BaMn3As3 (P63/m) was studied in DFT-r2SCAN, where its average Bader charge of Ba equals 1.39 e, its average Bader charge of Mn equals 0.63 e and its average Bader charge of As equals -1.09 e. Within r²SCAN + spin-orbit coupling, Ba₂NF (P-3m1) is found to have a r2SCAN gap with SOC of 1.82 eV. Sr₂MgS₃ (Pnma) was studied in DFT-r2SCAN, where its bulk elastic modulus equals 50 GPa. Ba₅RhI₅ (C2/m) was studied in r²SCAN+rVV10, where its number of electrons in occupied 5p states per Ba atom equals 6.0, its band center ε_5p − E_F of occupied Ba states equals -15.01 eV, its number of electrons in occupied 4d states per Rh atom equals 9.0, its band center ε_4d − E_F of occupied Rh states equals -2.33 eV, its number of electrons in occupied 5p states per I atom equals 5.7 and its band center ε_5p − E_F of occupied I states equals -5.20 eV. Within DFT-HSE06, LaIn₂GaBr₆ (R3) is found to have a calculated min. direct gap of 3.61 eV and a calculated E_gap with SO coupling of 3.53 eV. SrAu₂Zn (R-3m) was studied in DFT-r2SCAN, where its volume per atom equals 23.4 Å³ per atom. Within r²SCAN+rVV10, FrLi₂As (Pmmn) is found to have a m_e* along c of 0.18 m_e, an electron effective mass along the b axis of 0.18 m_e and an a-axis electron effective mass of 0.27 m_e. Pt₂Ag₃Au₄ (C2/m) was studied in DFT-r2SCAN, where its C44 equals 50.6 GPa, its C55 equals 59.0 GPa, its C66 equals 40.7 GPa, its C15 equals -5.2 GPa, its C25 equals 3.0 GPa and its C35 equals -5.4 GPa. Sc₂Pd₂In (Immm) was studied in DFT-r2SCAN, where its scandium 3d density of states at the Fermi energy per eV per scandium atom equals 0.73, its palladium 4d density of states at the Fermi energy per eV per palladium atom equals 0.21, its indium 5s density of states at the Fermi energy per eV per indium atom equals 0.020 and its indium 5p density of states at the Fermi energy per eV per indium atom equals 0.65. Zr₄CSb₂N (P-3m1) was studied in DFT-r2SCAN, where its enthalpy of formation equals -1.08 eV atom⁻¹. Within DFT-r2SCAN, TiNbMn2 (P4/mmm) is found to have a reflectivity for light of wavelength 450 nm of 59 %, a reflectivity for light of wavelength 550 nm of 58 %, a reflectivity for light of wavelength 633 nm of 55 % and a reflectivity for light of wavelength 650 nm of 55 %. Within DFT-r2SCAN, ZrRhPdPt (Pmmm) is found to have a distance between the nearest palladium and platinum atoms of 2.79 angstrom and a distance between the nearest zirconium and rhodium atoms of 2.79 angstrom. Within DFT-r2SCAN, HfZr4Ru5 (P4/mmm) is found to have an enthalpy of formation of -0.75 eV atom⁻¹. Within DFT-r2SCAN, BaPt₂O₆ (P-31m) is found to have a number of electrons in occupied 5p states per Ba atom of 5.9, a band center ε_5p − E_F of occupied Ba states of -11.18 eV, a number of electrons in occupied 5d states per Pt atom of 7.3, a band center ε_5d − E_F of occupied Pt states of -4.61 eV, a number of electrons in occupied 2p states per O atom of 4.9 and a band center ε_2p − E_F of occupied O states of -3.52 eV. NiGa₂Al₆ (Immm) was studied in DFT-r2SCAN, where its bulk elastic modulus equals 87 GPa. PdTi₂S₆ (P-1) was studied in DFT-HSE06, where its calculated energy gap equals 1.11 eV. Within r²SCAN+rVV10 shifted to the HSE06 gap, C₁₅H₁₄F₃N₃O₃ (P-1) is found to have a principal refractive index at 589 nm (axis inclined 14° to c) of 1.51, a refractive index at 589 nm in a direction 5° from the a axis of 1.69 and a n(589 nm) at 30° from the b axis of 1.81. Within DFT-r2SCAN, BiGaRuO₆ (P4₂nm) is found to have a splitting between the top valence band and the next same-spin band of 0.16 eV. Within DFT-r2SCAN, PaCr₂B₆ (Immm) is found to have a volume-specific absorption cross-section σ_abs/V of a small sphere in H₂O (400–700 nm) of 15 μm²/μm³ and a volume-specific absorption cross-section σ_abs/V of a small sphere in H₂O (700–1350 nm) of 4.3 μm²/μm³. Rb2SrI3Br (Immm) was studied in r²SCAN+rVV10, where its hole eff. mass (c direction) equals 2.1 m_e, its hole mass along the b-axis equals 2.2 m_e and its hole effective mass along [100] equals 6.1 m_e. Within DFT-r2SCAN, ZnInSnS₄ (Imma) is found to have a volume per atom of 22.1 Å³ per atom. Within r²SCAN+rVV10, VMoTe₄ (P-6m2) is found to have an effective DOS N_v (T = 300 K) of 4.2e+19 cm^-3, a splitting between the top valence band and the next same-spin band of 0.13 eV and a depth of the opposite-spin valence-band top below the VBM of 0.02 eV. Within DFT-r2SCAN, Sc₄SiSe₂S (P2/m) is found to have a volume-specific absorption cross-section σ_abs/V of a small sphere in H₂O (400–700 nm) of 20 μm²/μm³ and a volume-specific absorption cross-section σ_abs/V of a small sphere in H₂O (700–1350 nm) of 13 μm²/μm³. Sr₃US₇ (Imm2) was studied in r²SCAN+rVV10, where its a-axis electron effective mass equals 2.1 m_e and its m_e* along c equals 8.3 m_e.